Calculated properties

Ga2GeTe in I-42d, (001)-plane biaxial strain: +2% | PBEsol | minimum optical phonon frequency ω_min at the Γ point (imaginary modes negative) 55.18 cm⁻¹
Mg3S4Te2Zn3 in P3m1 | r²SCAN | minimum optical phonon frequency ω_min at the Γ point (imaginary modes negative) 26.80 cm⁻¹ | lattice thermal conductivity (κ_xx + κ_yy + κ_zz)/3 at 300 K 5.591 W/(m·K) | lattice thermal conductivity perpendicular to the c axis at 300 K 6.680 W/(m·K) | mean phonon thermal conductivity κ_ph at 300 K, excluding phonon-isotope scattering 5.777 W/(m·K)
AlIrMgZr in F-43m, cell parameters taken from MgZrIrIn | r²SCAN | minimum optical phonon frequency ω_min at the Γ point (imaginary modes negative) 115.4 cm⁻¹
AuBa2 in P-3m1, shear strain of +3% between the [11-20] and [0001] directions | PBEsol | minimum optical phonon frequency ω_min at the Γ point (imaginary modes negative) 60.87 cm⁻¹
PtRh2V in Ama2 | PBEsol | minimum optical phonon frequency ω_min at the Γ point (imaginary modes negative) 81.19 cm⁻¹ | electron-phonon coupling constant λ 0.393 | electron mean free path λ (300 K) 5.177 nm
AlBiLiO6Sc in R3, uniaxial strain ∥ [1-100]: -3% | PBEsol | minimum optical phonon frequency ω_min at the Γ point (imaginary modes negative) 167.6 cm⁻¹ | average high-frequency dielectric constant 5.244 | polarization-averaged long-wavelength refractive index 2.290
cubic indium phosphide in F-43m, +2% (110) biaxial strain, out-of-plane dimension fixed | GFN1-xTB (tight binding) | minimum optical phonon frequency ω_min at the Γ point (imaginary modes negative) 308.2 cm⁻¹
Cu3Pt in Pm-3m | PBEsol | minimum optical phonon frequency ω_min at the Γ point (imaginary modes negative) 142.4 cm⁻¹
Cl2Cs2I2Sn in I4/mmm | LDA | minimum optical phonon frequency ω_min at the Γ point (imaginary modes negative) 26.65 cm⁻¹
F3OW in Cmcm | rVV10 | minimum optical phonon frequency ω_min at the Γ point (imaginary modes negative) 80.01 cm⁻¹
Br4HfI2Rb2 in C2/m, uniaxial strain ∥ [010]: +2.4% | r²SCAN | minimum optical phonon frequency ω_min at the Γ point (imaginary modes negative) 17.02 cm⁻¹ | average high-frequency dielectric constant 3.282 | polarization-averaged long-wavelength refractive index 1.812
AuBa2Cu in Fm-3m | SevenNet-l3i5 (machine-learned potential) | minimum optical phonon frequency ω_min at the Γ point (imaginary modes negative) 41.93 cm⁻¹
YAgSeS in P3m1, +1% biaxial strain in the (0001) plane, other dimensions held | r²SCAN | minimum optical phonon frequency ω_min at the Γ point (imaginary modes negative) 14.27 cm⁻¹ | average high-frequency dielectric constant 6.546 | polarization-averaged long-wavelength refractive index 2.558 | optical anisotropy Δn (n_e − n_o) -0.028
H6MnNa3 in R-3 | PBEsol | minimum optical phonon frequency ω_min at the Γ point (imaginary modes negative) 83.74 cm⁻¹
ordered Zn0.5Cd0.5N6 in P1 | PBEsol | minimum optical phonon frequency ω_min at the Γ point (imaginary modes negative) 49.26 cm⁻¹ | average high-frequency dielectric constant 3.068 | polarization-averaged long-wavelength refractive index 1.752
LaNiRuGe2 in I-4m2 | HSE12s | minimum optical phonon frequency ω_min at the Γ point (imaginary modes negative) 126.2 cm⁻¹